DFT results

[r2SCAN] W2Cr, (101) film, about 12 Å thick ({310} on the underlying cubic axes), with Mn for the outermost W (remark: doubtful): density of states within about 0.2 eV of the Fermi level = 0.617 states/eV per atom, spin polarisation near the Fermi level = 15.90 %, largest spin moment on one atom = 3.718 μB
[PBEsol] CoIr3Si2(110) surface (space group Pmc2_1), film thickness 3.5 Å: density of states within about 0.2 eV of the Fermi level = 1.333 states/eV per atom, spin polarisation near the Fermi level = -28.24 %, largest spin moment on one atom = 1.611 μB
[PBEsol] In2ZnPd3(110) surface (space group P4/mmm), film thickness 11.2 Å (remark: doubtful): density of states within about 0.2 eV of the Fermi level = 0.400 states/eV per atom
[HISS] MnCuSrGe2(100) surface (space group I-4m2), film thickness 4.2 Å: density of states within about 0.2 eV of the Fermi level = 0.259 states/eV per atom, spin polarisation near the Fermi level = 97.43 %, largest spin moment on one atom = 4.250 μB